In on As's site near the interface of HfO2 on In-terminated InAs(001), 8.2 Å into the InAs from interface 1, the upper cation-terminated (001) face of InAs against HfO2, at a site bonded to 4 In by HISS (remark: one site in one model; a metastable level in HSE06; includes a wider rearrangement of the stack; its depth differs with its charge; the same calculation in HSE06 missed its lab check) -> thermodynamic charge-state transition energy (+4/+3) from the valence band top of InAs 0.09 eV